DFT results

At the scalar-relativistic r2SCAN level, a single gas-phase pair of neutral S and Cu atoms (lowest-energy electronic solution found) shows an ε_HOMO(R = 0.5 Å) of -2.40 eV, an ε_HOMO(R = 0.6 Å) of -6.86 eV, an ε_HOMO(R = 0.7 Å) of -6.75 eV, an ε_HOMO(R = 0.8 Å) of -6.77 eV, an ε_HOMO(R = 0.9 Å) of -6.86 eV and an ε_HOMO(R = 1 Å) of -6.41 eV.
At the scalar-relativistic r2SCAN level, a single gas-phase pair of neutral Ti and Ir atoms (lowest-energy electronic solution found) shows an ε_HOMO(R = 0.3 Å) of -5.09 eV, an ε_HOMO(R = 0.35 Å) of -5.35 eV, an ε_HOMO(R = 0.4 Å) of -4.74 eV, an ε_HOMO(R = 0.45 Å) of -2.53 eV, an ε_HOMO(R = 0.5 Å) of -2.62 eV and an ε_HOMO(R = 0.6 Å) of -2.43 eV.
At the scalar-relativistic r2SCAN level, a single gas-phase pair of neutral Sr and Ta atoms (lowest-energy electronic solution found) shows an ε_HOMO(R = 0.35 Å) of -3.02 eV, an ε_HOMO(R = 0.4 Å) of -4.00 eV, an ε_HOMO(R = 0.45 Å) of -4.80 eV, an ε_HOMO(R = 0.5 Å) of -5.04 eV, an ε_HOMO(R = 0.6 Å) of -5.04 eV and an ε_HOMO(R = 0.7 Å) of -4.83 eV.
According to scalar-relativistic r2SCAN, a single gas-phase pair of neutral He and Cd atoms (lowest-energy electronic solution found) has an ε_HOMO(R = 1.3 Å) of -4.38 eV, an ε_HOMO(R = 1.4 Å) of -4.54 eV, an ε_HOMO(R = 1.5 Å) of -4.69 eV, an ε_HOMO(R = 1.6 Å) of -4.83 eV, an ε_HOMO(R = 1.8 Å) of -5.08 eV and an ε_HOMO(R = 2 Å) of -5.29 eV.